Calculated properties

At the TASK on r2SCAN geometries level, 3C-SiC (F-43m) containing 3.0×10²¹ cm⁻³ of substitutional Ti_C (6.25% of the C sublattice) (periodic impurity array (q = 0), undoped r2SCAN latt. params., site sym. 3m, w/o SOC) (remark: not checked against measurements; the conduction band edge is ill-defined) shows an E(lowest split CBM level, doped) − E_CBM(undoped) of -0.822 eV, a fraction of conduction-band-edge spectral weight in the lowest of the split levels of 33 %, a conduction band edge shift ΔEc on doping (second-lowest split level) of 0.434 eV and an unfolding weight of the second CBM sublevel in order of increasing energy of 45 %.